At the harmonic transition-state theory on rev-vdW-DF2 level, the reaction BC* → B* + C* on Ru/Si-terminated CsCl-type RuSi(110) (remark: this method missed its lab check on barriers) shows a base-10 logarithm of the per-site reverse rate constant in s⁻¹ at 300 °C and unit coverages of 8.2.

At the harmonic transition-state theory on RPBE//rev-vdW-DF2 level, CH3C(O)CHC(CH2)O ligand transfer from adsorbed Ru(CH3C(O)CHC(CH2)O)(acac) to the Ru(10-11) surface leaving adsorbed Ru(acac) (acac: acetylacetonate) (remark: close to its periodic image, so may depend on the cell's size) shows a base-10 logarithm of the per-site reverse rate constant in s⁻¹ at 300 °C and unit coverages of -2.4.

At the harmonic transition-state theory on rev-vdW-DF2 level, the reaction SiI* → I* + Si* on Si-terminated TaSi2(10-12) (remark: this method missed its lab check on barriers; the surface itself rearranges; the saddle is mainly another motion than the bond's breaking) shows a base-10 logarithm of the per-site reverse rate constant in s⁻¹ at 300 °C and unit coverages of 6.1.

According to harmonic transition-state theory on RPBE//rev-vdW-DF2, the surface reaction SiF2I2(ads) → SiF2I(ads) + I(ads) on C49-TiSi2(021) with Si termination (lattice parameters a < c < b) (remark: a pose with a barely broken bond is lower) has a base-10 logarithm of the per-site reverse rate constant in s⁻¹ at 300 °C and unit coverages of -0.1.